Simulation summary

Hf4AuCu2Ga in R-3m was studied in HSEsol, where its average volume per atom equals 17.5 Å³/atom.

Zr6RuO in P-1 was studied in DFT (r2SCAN), where its average volume per atom equals 19.2 Å³/atom.